First-principles data

optB88-vdW//rev-vdW-DF2 gives the reaction RhCl2* → RhCl* + Cl* on Al/Rh-terminated RhAl(110) precovered with 4.9 I per nm² (1.01 nm² cell) (remark: the same calculation in rev-vdW-DF2 missed its lab check on clean surfaces' barriers; the saddle has no imaginary mode on a rigid slab) an activation energy (E_a) relative to the adsorbed reactant state of 0.27 eV, a reverse barrier height, E_b,rev, from products at infinite separation on the surface of 0.75 eV and a transition-state energy relative to that on the clean surface, both referenced to the gas phase of 0.84 eV.

HSE06 hybrid DFT predicts that nitrogen vacancy near the Si3N4/GaN(1-100) interface (distance from interface 2 into GaN = 6.3 Å, 4 bonds to Ga) (remark: one site in one model; this method missed its lab check) has a defect level (0/-1) above E_V of a-Si3N4 of 2.15 eV and an E_CBM(a-Si3N4) − ε(0/-1) of 2.29 eV.

DFT (PBEsol) gives a lone Pt adatom on stepped Rh(111) at the B step (triangular microfacet) an energy at the lower step edge relative to the terrace of -1.059 eV.

B2GP-PLYP-D3(BJ)//ωB97X-D3(BJ) predicts that the gas-phase ion-pair formation e⁻ + BMe2(CH2Ph) → BMe(CH2Ph)⁺ (rearranged) + CH3⁻ + e⁻ (remark: not checked against measurements) has a reaction threshold energy from thermochemistry at 0 K of 10.02 eV.